First-principles data

HSE06 on r2SCAN geometries gives the 6 Zn atoms in amorphous In-Ga-Zn-O (In:Ga:Zn = 10:1:1) (non-defective cell, melt-quench realization 1) (remark: such values missed their lab check; a learned potential made the glass) a mean abs(C_Q) of Zn-67 over all sites of 26.6 MHz and an average magnitude of C_Q(⁶⁷Zn) for the 4 Zn atoms bonded to 4 O of 29.8 MHz.
optB88-vdW//rev-vdW-DF2 predicts that the reaction Ta((CH3)3CN)* → Ta(CH3C(CH2)(CH3)N)* + H* on Si-terminated TaSi2(10-12) (remark: the same calculation in rev-vdW-DF2 missed its lab check; the barrier may be too low, as DFT didn't follow the whole path) has a transition-state energy relative to the adsorbed reactant of 1.02 eV.
PBE0-D3(BJ)//ωB97X-D3(BJ) gives gas-phase negative ion formation via e⁻ + RhO3 → RhO2⁻ + O (remark: not checked against measurements; the double hybrid and the other functionals disagree) a 0 K thermochemical threshold energy of 0.54 eV.
ωB97M-V/SMD//B3LYP-D4 with no outer waters predicts that the aqueous equilibrium [Fe(H2O)6]³⁺ + C2H3N4⁻ ⇌ [Fe(C2H4N4)(OH)(H2O)4]²⁺ + H2O (ligand, in any protonation state: 3-amino-1,2,4-triazole) (remark: this method missed its lab check; the method's mean absolute error on like measurements is 8.1 log units) has a binding constant expressed as log10 K at 25 °C of 27.1 and a Δ_rG° at 25 °C of -154.9 kJ mol⁻¹.
r2SCAN meta-GGA gives interstitial Si in NiSi (Pnma) (in an open site, not as a dumbbell, lowest such form found) a ΔV_rel, 96-site supercell of 16.9 Å3 and a Bader charge on the interstitial Si atom of 0.21 e.
HSE06 on r2SCAN geometries predicts that an In atom (bonded to 5 O at 2.03 to 2.26 Å) in amorphous In-Ga-Zn oxide (In:Ga:Zn = 1:4:1) (defect-free, quenched sample 1) (remark: such values missed their lab check, which had only other elements; a learned potential made the glass; the sign means little, as η is near 1) has a QCC C_Q for In-115 of -254 MHz.
r2SCAN meta-GGA gives the polar Pca2₁ phase of ZrO2 with 6.25 cat.% La and compensating vacancies on 1.56% of O sites (σ = 0, single SQS configuration, Zr30La2O63) (remark: not checked against measurements) a unit-cell parameter a of 5.317 Å, a unit-cell edge b of 5.099 Å and a cell length c of 5.143 Å.
optB88-vdW//rev-vdW-DF2 gives CH2N(ads) → CH2(ads) + N(ads) on hexagonal MoSi2(10-11) (Si termination) (remark: not checked against measurements) a ΔE of reaction with adsorbates at infinite separation of -0.18 eV.
HSE06 on r2SCAN geometries predicts that an In atom (bonded to 5 O at 2.05 to 2.23 Å) in amorphous ternary oxide containing indium and zinc in a mole ratio of 2 to 1 (non-defective cell, melt-quench realization 2) (remark: such values missed their lab check, which had only other elements; a learned potential made the glass; the sign means little, as η is near 1) has a QCC C_Q for In-115 of -149 MHz.
rev-vdW-DF2 with HSE06 band edges predicts that a Ti-for-Y substitution in yttrium aluminum garnet (Y3Al5O12) (using elemental reference phases for the atomic chemical potentials) (remark: not checked against measurements) has a defect formation energy E^f for a mid-gap Fermi level of 2.74 eV and a most stable charge state with the Fermi level at midgap of 1 e.
r2SCAN+rVV10 predicts that the polar Pca2₁ phase of Hf0.5Zr0.5O2 with 3.12 cat.% Sr and compensating vacancies on 1.56% of O sites ((001) growth plane, -3% biaxial strain, disorder represented by a single quasi-random Zr16Hf15SrO63 supercell) has an effective coordination number of strontium of 6.2, a mean bond length around Sr of 2.421 Å, an effective coordination number of hafnium of 6.7, a mean bond length around Hf of 2.105 Å, an effective coordination number of zirconium of 6.6 and a mean bond length around Zr of 2.120 Å.
HISS predicts that N on O's site in amorphous In-Zn oxide (In:Zn = 5:1) (at an O site originally bonded to In at 2.06 Å, In at 2.13 Å, In at 2.24 Å) (remark: a learned potential made the glass; not checked against measurements, and a related check on crystals missed; one site in one model) has an energy of reaction of ½N2 with the oxygen vacancy of charge 0 to give a filled site of charge -1 (Fermi level at the bottom of the conduction band, negative if energetically favourable) of 0.93 eV.